When Ba2SbI (space group P3m1, #156) is calculated with PBEsol, the effective mass of electrons is 0.71 mₑ. When Y2TaNbO8 (space group C2, #5) is calculated with PBEsol, the effective mass of electrons is 2.38 mₑ. We ran r²SCAN on SiO2 (space group P6222, #180) (+2.4% equibiaxial strain in (0001)) and found that its effective mass of electrons is 0.52 mₑ. As measured, SiO2 (amorphous) has an electron mass of 0.5 m_e (film, tunnelling effective mass, thermally grown thin oxide, Fowler-Nordheim tunnelling). We ran GLLB-SC on B3PAsSb (space group P3m1, #156) and found that its effective mass of electrons is 0.31 mₑ. When Ta2O5 (space group Cmmm, #65) (uniaxial strain ∥ [100]: +3%) is calculated with r²SCAN (remark: doubtful), the effective mass of electrons is 0.43 mₑ. We ran r²SCAN+rVV10 on ordered Hf0.5Zr0.5S2 (space group P2/m, #10) (-1% equibiaxial strain in (100)) (remark: doubtful) and found that its effective mass of electrons is 0.53 mₑ. When Y2GeO5 (space group C2/c, #15) ((100) biaxial strain, ε_∥ = +2.4%, ε_⊥ = 0) is calculated with PBEsol, the effective mass of electrons is 0.45 mₑ. We ran LDA (VWN) on NaCaSb (space group P4/nmm, #129) and found that its effective mass of electrons is 0.44 mₑ. When a two-dimensional crystal of InS (+0.5% in-plane biaxial strain) is calculated with rSCAN, the effective mass of electrons is 0.38 mₑ. When ordered W0.25Mo0.75Te2 (space group Imm2, #44) is calculated with rVV10 (remark: doubtful), the effective mass of electrons is 0.55 mₑ. We ran r²SCAN on Rb2LiVS4 (space group Fddd) (on the lattice of Cs2LiVS4) and found that its effective mass of electrons is 1.97 mₑ. When B4N3P (space group R-3m, #166) (+3% shear, axes [1-100] and [11-20]) is calculated with r²SCAN+D3(BJ), the effective mass of electrons is 0.70 mₑ. When In5GaP6 (space group P3m1, #156) (uniaxial strain ∥ [0001]: +0.75%) is calculated with SCAN, the effective mass of electrons is 0.09 mₑ. When Sr2HfZrO6 (space group Pmm2, #25) is calculated with PBEsol, the effective mass of electrons is 0.57 mₑ. When HfGe2SiO8 (space group Cmmm) (+3.6% uniaxial strain along [010], other dimensions held) is calculated with PBEsol, the effective mass of electrons is 0.31 mₑ. We ran PBEsol on cubic perovskite BaZrO3 (6 GPa) and found that its effective mass of electrons is 0.44 mₑ. We ran PBE on H2HfMoO6 (space group R-3, #148) and found that its effective mass of electrons is 0.68 mₑ. When CSi2O6 (space group C2, #5) is calculated with PBEsol, the effective mass of electrons is 0.53 mₑ. When Mg2HgS2Se (space group P3m1, #156) is calculated with LDA, the effective mass of electrons is 0.11 mₑ. When ordered Mg0.5Zn0.5O (space group Pmn21, #31) (+1% equibiaxial strain in (001)) is calculated with PBE, the effective mass of electrons is 0.26 mₑ. When Y3BiO4Se2 (space group Amm2, #38) (+1% equibiaxial strain in (010)) is calculated with r²SCAN, the effective mass of electrons is 0.96 mₑ. We ran PBEsol on MgZn5O6 (space group R3) (+3% biaxial strain in the (10-10) plane, other dimensions held) and found that its effective mass of electrons is 0.17 mₑ. We ran GLLB-SC on ordered Ti0.5Hf0.5O2 (space group Cmmm, #65) (-0.8% equibiaxial strain in (001)) and found that its effective mass of electrons is 1.23 mₑ. We ran LDA on ordered AlP0.25As0.75 (space group Pc, #7) (remark: doubtful) and found that its effective mass of electrons is 0.31 mₑ. We ran PBE on Cs2PbO3 (space group Cmcm, #63) and found that its effective mass of electrons is 0.47 mₑ. We ran PBE on ordered GaP0.4As0.6 (space group I-4m2, #119) (uniaxial strain ∥ [100]: +0.5%) and found that its effective mass of electrons is 0.04 mₑ. We ran PBE+D3(BJ) on SiSSe (space group P3m1) and found that its effective mass of electrons is 0.32 mₑ. We ran rVV10 on WMoO6 (space group P21/m) (-2% biaxial strain in the (001) plane) and found that its effective mass of electrons is 0.44 mₑ. We ran LDA on ordered In0.75Ga0.25Se (space group P3m1, #156) (-2% equibiaxial strain in (0001)) and found that its effective mass of electrons is 0.08 mₑ. When YInAlN3 (space group P3m1, #156) (-3% equibiaxial strain in (0001)) is calculated with WC, the effective mass of electrons is 0.42 mₑ. We ran r²SCAN+D4 on Li2Be2CSe (space group P4mm) and found that its effective mass of electrons is 0.72 mₑ. We ran vdW-DF on MgSn5O6 (space group Cm, #8) and found that its effective mass of electrons is 0.33 mₑ.